A tin substitutional on bismuth (site 3 of 4) in BiBr (P-1) (substituted fraction x = 1/16) was studied in LDA (remark: doubtful: it includes the strain energy of another functional's geometry), where its energy of substitution equals 0.85 eV.
FePt5Ni6 (Immm) was studied in PBEsol, where its mean density of states in a window of roughly ±0.4 eV centred on EF equals 1.315 states/eV per atom, its spin polarization ratio near the Fermi energy equals -33.38 % and its maximum site-projected spin moment equals 2.988 Bohr magnetons.
Within PBEsol, InTlF3 (C2/m) is found to have a theoretical Eg of 1.95 eV.
A tungsten substitutional on tin in fluorite-type Sn2Pt (substituted fraction x = 1/16) was studied in LDA, where its mean density of states in a window of roughly ±0.4 eV centred on EF equals 0.439 states/eV per atom.